At the BEEF-vdW level, Pt2GeSi2 (P63/mmc) shows an average DOS within approximately ±0.2 eV of the Fermi level of 0.369 states/eV per atom.

At the mTASK level, PbGeSi (P-3m1) ((0001)-plane biaxial strain: +2.4%, cell clamped out of plane) shows an average DOS within approximately ±0.2 eV of the Fermi level of 0.427 states/eV per atom.

According to PBEsol, Ca5Au4Mg (P4/mmm) (ε_[001] = -1.2%, uniaxial) has an average DOS within approximately ±0.2 eV of the Fermi level of 0.656 states/eV per atom, an E_strained − E_unstrained of 0.446 meV atom⁻¹ and an axial stress under uniaxial loading (tensile positive) of -0.474 GPa.

At the LDA level, GaBiC (R-3m) (with the lattice vectors of GaBiO) shows an average DOS within approximately ±0.2 eV of the Fermi level of 0.491 states/eV per atom.

At the optB88-vdW level, Zr2Ni4ZnAl (P-3m1) shows an average DOS within approximately ±0.2 eV of the Fermi level of 0.701 states/eV per atom.

At the PBEsol level, TaW2B4 (Immm) (strained +3.38% in shear between [100] and [010]) shows an average DOS within approximately ±0.2 eV of the Fermi level of 0.309 states/eV per atom, an E_strained − E_unstrained of 9.290 meV atom⁻¹ and a shear stress τ of 9.024 GPa.

At the r2SCAN level, LaIrAs (I41md) (uniaxial ε_[100] = -4.5%, ε_⊥ = 0) (remark: doubtful: the average over energy may be far from the value at the Fermi level itself, and can even change the other way) shows an average DOS within approximately ±0.2 eV of the Fermi level of 0.517 states/eV per atom.

At the LDA level, Ti2Zr2O (P4/mmm) (with the lattice vectors of Hf2Zr2O) shows an average DOS within approximately ±0.2 eV of the Fermi level of 1.039 states/eV per atom.

According to r2SCAN, BaSrGe4 (P2/m) has an average DOS within approximately ±0.2 eV of the Fermi level of 0.086 states/eV per atom.

According to rSCAN, CrB-type scandium monosilicide (biaxial ε_∥ = +2%, (100) plane) has an average DOS within approximately ±0.2 eV of the Fermi level of 0.514 states/eV per atom and a Fermi-surface average of v_F of 4.472 10⁵ m/s.

At the LDA level, Ca2AgPd3Al4 (P-4m2) shows an average DOS within approximately ±0.2 eV of the Fermi level of 0.552 states/eV per atom.

According to LDA, AgCu2Al4 (R-3m) (pressurized to 4 GPa) has an average DOS within approximately ±0.2 eV of the Fermi level of 0.277 states/eV per atom.